First-principles data

Formula & Symmetry & Case & Method & Quadrupole coupling eQVzz/h of ²⁷Al [MHz] & Net spin on the atom (in its Voronoi cell) [electrons] \\
\hline
wurtzite AlN & P63mc & Sr on Al's site, charge +1, spin 1, about Cs symmetry, nucleus: Al with 4 N at 1.85 to 1.90 Å, 1.9 Å from the atom with the most spin, mean of 4 alike & DD-PBE0 on HSE06 geometries & 6.54 & -0.005 \\
α-aluminium oxide & R$\bar{3}$c, no. 167 & Cu–C complex (Cu$_\text{i}$–C$_\text{O}$), charge 0, spin 1/2, about C1 symmetry, nucleus: Al with 5 O at 1.87 to 2.04 Å and 1 C at 1.97 Å, 3.55 Å from the atom with the most spin & r2SCAN on HSE06 geometries & -13.0 & 0.018 \\